Computed values

1. B1 magnesium selenide, -0.75% axial strain in the [110] direction: PET-OMat-S+D3(BJ) (machine-learned potential) volume 19.9 Å³ per atom
2. orthorhombic Ag₂CdGeSe₄ (Aem2): PBE+D3(BJ) volume 26.4 Å³ per atom
3. trigonal Ag₂AlCo (P3m1): EAM (force field) volume 15.5 Å³ per atom
4. orthorhombic C₃HfTa₂ (Immm), +1.5% (001) biaxial strain: SevenNet-l3i5 (machine-learned potential) volume 11.8 Å³ per atom
5. monoclinic AlCu₂O₄Sc (C2/m), +0.5% axial strain in the [010] direction: PBEsol volume 11.3 Å³ per atom
6. cubic perovskite cesium cadmium fluoride (Pm3̄m), -1% (001) biaxial strain: SevenNet-0 (machine-learned potential) volume 18.8 Å³ per atom
7. orthorhombic PbSi₅Sn₂ (Cmm2): MACE-MPA-0 (machine-learned potential) volume 26.1 Å³ per atom
8. Sc3CoB2C2 (Imm2), -1% biaxial strain in the (010) plane: PET-OMat-S (machine-learned potential) volume 11.8 Å³ per atom